1. gas-phase ligand exchange Rh(hfac)(CO)2 + BH3 → RhH(CO)2 + BH2OC(CF3)(CHC(CF3)(O)), hfac: hexafluoroacetylacetonate: ωB97X-D3(BJ) Rh-H bond length in the first product (bond formed by the reaction) 1.52 Å, MBO(Rh–H) for the new bond in the first product 0.92, first product's Hirshfeld charge on rhodium 0.08 e, length of the new boron–oxygen bond in the second reaction product 1.55 Å, MBO(B–O) for the new bond in the second product 1.52, q_Hirshfeld(B) in product 2 0.09 e
2. exchange reaction RhH₂F₄(g) + BH₃(g) → RhH₃F₃(g) + BH₂F(g): ωB97X-D3(BJ) (remark: a species has a lower, rearranged form) Rh-H bond length in the first product (bond formed by the reaction) 1.56 Å, MBO(Rh–H) for the new bond in the first product 0.78, first product's Hirshfeld charge on rhodium 0.69 e